DFT results

GaSb model cluster GaCl2(H2O)-SbH2 at the second transition state of its gallium–antimony bond scission by HCl in aqueous medium, 3 further explicit waters, etchant at 1 mol/L, its parts already together, a path on which the metal first binds the new group; at this point: H transfer | B3LYP-D4/C-PCM | interatomic distance r(Ga-Sb) for the bond to the departing group 2.627 Å | magnitude of the imaginary vibrational frequency 507 1/cm
the second transition state in the aqueous cleavage of the Ga-Sb bond of GaCl2(H2O)-SbH2 (a cluster model of GaSb) by acid hydrolysis with H3O⁺, 3 further explicit waters, etchant at 1 mol/L, hydrolysis; at this point: Ga-Sb breaks | B3LYP-D4/C-PCM | interatomic distance r(Ga-Sb) for the bond to the departing group 2.838 Å | magnitude of the imaginary vibrational frequency 48 1/cm
TS1 (GaCl2(H2O)-SbH2 + HCl, Ga–Sb cleavage, GaSb cluster model, aq.), 3 further explicit waters, etchant at 1 mol/L, its parts already together, a path on which the metal first binds the new group; at this point: Ga-Cl forms and Ga-O breaks | B3LYP-D4/C-PCM | interatomic distance r(Ga-Sb) for the bond to the departing group 2.627 Å | magnitude of the imaginary vibrational frequency 42 1/cm | Ga···Cl distance for the bond being formed 2.902 Å | entering group–reaction centre–leaving group angle 83 deg
GaSb model cluster Ga(OH)2(H2O)-SbH2 at the second transition state of its gallium–antimony bond scission by HBr in aqueous medium, 3 further explicit waters, etchant at 1 mol/L, its parts already together, direct path with no adduct; at this point: Ga-Br forms and Ga-Sb breaks | B3LYP-D4/C-PCM | interatomic distance r(Ga-Sb) for the bond to the departing group 2.712 Å | magnitude of the imaginary vibrational frequency 30 1/cm | Ga···Br distance for the bond being formed 2.741 Å | entering group–reaction centre–leaving group angle 83 deg
first-formed intermediate in the aqueous reaction of HBr with the GaSb model cluster GaCl2(H2O)-SbH2 that cleaves the gallium–antimony bond, 3 further explicit waters, etchant at 1 mol/L, its parts already together, a path on which the metal first binds the new group; at this point: with the bond whole and a new group other than water on the metal | B3LYP-D4/C-PCM | interatomic distance r(Ga-Sb) for the bond to the departing group 2.638 Å | interatomic distance between Ga and Br in the new bond 2.422 Å | angle subtended at the central atom by the added group and the leaving group 118 deg
first transition state in the aqueous cleavage of the Ga-Sb bond of GaCl2(H2O)-SbH2 (a cluster model of GaSb) by acid hydrolysis with H3O⁺, 3 further explicit waters, etchant at 1 mol/L, hydrolysis; at this point: 2 H transfers | B3LYP-D4/C-PCM | interatomic distance r(Ga-Sb) for the bond to the departing group 2.620 Å | magnitude of the imaginary vibrational frequency 599 1/cm
the third transition state in the aqueous cleavage of the Ga-Sb bond of GaCl2(H2O)-SbH2 (a cluster model of GaSb) by HBr, 3 further explicit waters, etchant at 1 mol/L, its parts already together, a path on which the metal first binds the new group; at this point: Ga-Sb breaks | B3LYP-D4/C-PCM | interatomic distance r(Ga-Sb) for the bond to the departing group 2.963 Å | magnitude of the imaginary vibrational frequency 59 1/cm
TS1 (Ga(OH)2(H2O)-SbH2 + H3PO4, Ga–Sb cleavage, GaSb cluster model, aq.), 3 further explicit waters, etchant at 1 mol/L, a path on which the metal first binds the new group; at this point: Ga-O forms | B3LYP-D4/C-PCM | interatomic distance r(Ga-Sb) for the bond to the departing group 2.605 Å | magnitude of the imaginary vibrational frequency 87 1/cm | Ga···O distance for the bond being formed 2.577 Å | entering group–reaction centre–leaving group angle 88 deg